[HSE] interstitial H near the interface of amorphous HfO2 on amorphous In2O3, 0.5 Å into the amorphous HfO2 from interface 2, bonded to 1 O at charge +1, bonded to 2 In at charge -1 (remark: one site in one model; shallow levels aren't counted; its depth differs with its charge): stable defect charge from VBM to CBM of amorphous In2O3 = 1 e